Simulation summary

When interstitial Na at the intrinsic stacking fault on (111) in Ge (Fd-3m) (charge +1) is calculated with PBEsol on rescaled r2SCAN geometries (VASP) (remark: not checked against measurements), the E_seg at the most favorable fault site, negative for attraction to the fault is -0.524 eV.
We ran RPBE on r2SCAN geometries on La solute atom at an Hf lattice site near the I2 SF on (0001) of Hf (P63/mmc) (remark: not checked against measurements) and found that its E_seg at the site nearest the fault plane, negative for binding is -0.284 eV.
When Cl in place of one Ni atom 0.5 Å below the Ni/Si-terminated NiSi(111) surface (axes b < a < c, Cl relaxes off the site) is calculated with r2SCAN+rVV10 on rescaled rev-vdW-DF2 geometries (remark: the same calculation in rev-vdW-DF2 missed its lab check on pure metals; metastable, as the impurity lies lower away from the site; reference state: metastable, as a structure with a displaced host atom lies over 1 eV lower), the segregation energy relative to the equivalent site 4.0 Å below the surface (negative if this site is favored) is -4.71 eV.
We ran PBEsol on rescaled r2SCAN geometries (VASP) on interstitial Na at the (5,3) triple Shockley stacking fault on the (0001) plane of C1 Si1 (P63mc) (4H polytype, Zhdanov numbers counted towards the Si face, charge +1) (remark: not checked against measurements; uncertain by about 0.01 eV from the potential step across the fault) and found that its energy of segregation from the guest's lower-energy side of the polar fault to its preferred site within or next to the fault (negative when bound) is 0.189 eV.
We ran RPBE on r2SCAN geometries on Te substituting for Ru at the I1 intrinsic stacking fault on (0001) in Ru (P63/mmc) (remark: not checked against measurements; the reference site may not be converged) and found that its E_seg at the site nearest the fault plane, negative for binding is -0.537 eV.
We ran PBEsol on r2SCAN geometries on substitutional Sc on the Ga site at the (111) intrinsic stacking fault in Ga1 N1 (F-43m) (charge 0) (remark: not checked against measurements) and found that its E_seg at the site nearest the fault plane, negative for binding is -0.089 eV.
We ran HSE06 on r2SCAN geometries on As solute atom at an Te lattice site, coherent TB on (111), in Cd1 Te1 (F-43m) (a rotation twin, charge -1) (remark: not checked against measurements) and found that its dopant segregation energy at the site closest to the fault plane, taken from the side of the polar fault with the lower dopant energy, negative values meaning segregation is favored is 0.015 eV and its dopant segregation energy at the most favorable site near the fault, taken from the side of the polar fault with the lower dopant energy, negative values meaning segregation is favored is 0.007 eV.
When Hf substituting for Sc at the (111) superlattice intrinsic stacking fault (SISF) in Al3 Sc1 (Pm-3m) (with a shift of 1/3[-1-12]) is calculated with RPBE on r2SCAN geometries (remark: not checked against measurements), the E_seg at the site nearest the fault plane, negative for binding is 0.072 eV and the segregation energy at the lowest-energy site near the fault (negative = bound) is 0.011 eV.
When Cd solute atom at an In lattice site, coherent TB on (111), in In1 P1 (F-43m) (a rotation twin, charge -1) is calculated with PBEsol on rescaled r2SCAN geometries (VASP) (remark: not checked against measurements; uncertain by about 0.005 eV from the potential step across the fault), the dopant segregation energy at the site closest to the fault plane, taken from the side of the polar fault with the lower dopant energy, negative values meaning segregation is favored is 0.007 eV and the dopant segregation energy at the most favorable site near the fault, taken from the side of the polar fault with the lower dopant energy, negative values meaning segregation is favored is 0.000 eV.
When Mn on Al's site at the I1 stacking fault on (0001) in AlN (P63mc) (charge -1) is calculated with PBEsol on r2SCAN geometries (remark: not checked against measurements), the dopant segregation energy at the site closest to the fault plane, taken from the side of the polar fault with the lower dopant energy, negative values meaning segregation is favored is 0.090 eV and the dopant segregation energy at the most favorable site near the fault, taken from the side of the polar fault with the lower dopant energy, negative values meaning segregation is favored is -0.076 eV.
We ran HSE06 on r2SCAN geometries on Si solute atom at an N lattice site, coherent TB on (111), in B1 N1 (F-43m) (a rotation twin, charge -1) (remark: not checked against measurements) and found that its dopant segregation energy at the site closest to the fault plane, taken from the side of the polar fault with the lower dopant energy, negative values meaning segregation is favored is -0.080 eV and its dopant segregation energy at the most favorable site near the fault, taken from the side of the polar fault with the lower dopant energy, negative values meaning segregation is favored is -0.102 eV.
We ran rev-vdW-DF2 on F_Ta in ε-TaN(10-11) (N termination, site depth 0.6 Å) (F relaxes off the site) (remark: this method missed its lab check on pure metals; metastable, as the impurity lies over 1 eV lower away from the site; reference state: metastable, as a structure with a displaced host atom lies lower) and found that its segregation energy relative to the equivalent site 3.7 Å below the surface (negative if this site is favored) is -3.43 eV.
When a single Al-for-Zr substitution 4.3 Å under the terminating Si plane of ZrSi2(021) (axes c < a < b) is calculated with BEEF-vdW on rescaled rev-vdW-DF2 geometries (remark: the same calculation in rev-vdW-DF2 missed its lab check on pure metals; reference state: metastable, as a structure with a displaced host atom lies lower), the segregation energy relative to the equivalent site 4.6 Å below the surface (negative if this site is favored) is 0.10 eV.
We ran RPBE on r2SCAN geometries on Te solute atom at an Nb lattice site, coherent TB on (112), in Nb (Im-3m) (after sliding sideways from the ideal structure) (remark: not checked against measurements; the reference site may not be converged) and found that its E_seg at the site nearest the fault plane, negative for binding is -0.104 eV.
We ran PBEsol on rescaled r2SCAN geometries (VASP) on a substitutional gallium atom occupying the silicon site at the (0001) stacking fault of type I3 (T2) in Si (P63/mmc) (charge -1) (remark: not checked against measurements) and found that its E_seg at the site nearest the fault plane, negative for binding is 0.006 eV.
We ran r2SCAN on interstitial oxygen atom at an I₂-type stacking fault on (0001) in Re (P63/mmc) (remark: not checked against measurements) and found that its E_seg at the most favorable fault site, negative for attraction to the fault is -0.050 eV.
We ran RPBE on r2SCAN geometries on substitutional Ti on the Ru sublattice at an anti-phase boundary on (112) in Al1 Ru1 (Pm-3m) (with a shift of 1/2[11-1], after sliding sideways from the ideal structure) (remark: not checked against measurements) and found that its E_seg at the site nearest the fault plane, negative for binding is -1.009 eV.
When substitutional F at a top-layer Ni site of the Ni-terminated δ-Ni2Si(100) surface (axes b < a < c, F relaxes off the site) is calculated with RPBE on rescaled rev-vdW-DF2 geometries (remark: the same calculation in rev-vdW-DF2 missed its lab check on pure metals), the segregation energy relative to the equivalent site 4.4 Å below the surface (negative if this site is favored) is -3.91 eV.
When Bi solute atom at an N lattice site near the I2 SF on (0001) of In1 N1 (P63mc) (charge 0) is calculated with PBEsol on r2SCAN geometries (remark: not checked against measurements), the E_seg at the site nearest the fault plane, negative for binding is -0.180 eV.
We ran RPBE on rescaled rev-vdW-DF2 geometries on Sb in place of one Ir atom 0.6 Å below the Si-terminated IrSi(011) surface (axes b < a < c, Sb relaxes off the site) (remark: the same calculation in rev-vdW-DF2 missed its lab check on pure metals; metastable, as the impurity lies lower away from the site; reference state: a whole plane shifted sideways, so it may depend on the slab's size; reference state: metastable, as a structure with a displaced host atom lies lower) and found that its segregation energy relative to the equivalent site 3.5 Å below the surface (negative if this site is favored) is -2.22 eV.
When Mn solute atom at an In lattice site, coherent TB on (111), in As1 In1 (F-43m) (a rotation twin, charge -1) is calculated with HSE06 on r2SCAN geometries (remark: not checked against measurements), the dopant segregation energy at the site closest to the fault plane, taken from the side of the polar fault with the lower dopant energy, negative values meaning segregation is favored is -0.002 eV and the dopant segregation energy at the most favorable site near the fault, taken from the side of the polar fault with the lower dopant energy, negative values meaning segregation is favored is -0.002 eV.
We ran PBEsol on r2SCAN geometries on Y solute atom at an Ga lattice site, coherent TB on (111), in Ga1 Sb1 (F-43m) (a rotation twin, charge 0) (remark: not checked against measurements) and found that its E_seg at the site nearest the fault plane, negative for binding is -0.087 eV and its segregation energy at the lowest-energy site near the fault (negative = bound) is -0.103 eV.
We ran PBEsol on r2SCAN geometries on Bi replacing Ag at the peak of the γ-surface path for a 1/6[11-2] displacement on (111) in Ag (Fm-3m) (remark: not checked against measurements) and found that its E_seg at the site nearest the fault plane, negative for binding is -0.126 eV.
When a single P-for-Nb substitution 0.7 Å under the terminating Si plane of NbSi2(10-12) (P relaxes off the site) is calculated with RPBE on rescaled rev-vdW-DF2 geometries (remark: the same calculation in rev-vdW-DF2 missed its lab check on pure metals; reference state: metastable, as a structure with a displaced host atom lies lower), the segregation energy relative to the equivalent site 4.1 Å below the surface (negative if this site is favored) is -2.10 eV.